Calculated properties

## Co3Pd (Imm2, no. 44)
PBEsol results
electronic DOS in a window of about ±0.4 eV centered on the Fermi energy: 0.968 states/eV per atom
spin polarisation in the vicinity of the Fermi level: -67.36 %
highest spin magnetic moment among all atomic sites: 1.742 μB

## HfCrN2 (P-3m1, no. 164)
r²SCAN results
electronic DOS in a window of about ±0.4 eV centered on the Fermi energy: 0.251 states/eV per atom
spin polarisation in the vicinity of the Fermi level: 22.36 %
highest spin magnetic moment among all atomic sites: 2.560 μB

## CrFeTe2 (Pmma, no. 51), 1 + 1 superlattice
PBEsol results
remark: not the ground state
electronic DOS in a window of about ±0.4 eV centered on the Fermi energy: 1.063 states/eV per atom
spin polarisation in the vicinity of the Fermi level: -28.74 %
highest spin magnetic moment among all atomic sites: 2.799 μB

## TiWC (P3m1, no. 156)
PBEsol results
electronic DOS in a window of about ±0.4 eV centered on the Fermi energy: 0.454 states/eV per atom